GeSi4H2I in C2/m by DFT-HSE06 => computed least direct gap 2.03 eV, computed band gap with spin-orbit coupling 1.79 eV
corundum-type Ga2O3 by DFT-HSE06 => computed least direct gap 4.87 eV; vs lab value: smallest direct gap 5.3 eV (α (corundum))
Pb2Sc4TiO12 in P-1 by DFT-r2SCAN => computed least direct gap 2.33 eV
Rb2Zn2ThSeS4 in Cmc21 by DFT-HSE06 => computed least direct gap 2.68 eV, computed band gap with spin-orbit coupling 2.63 eV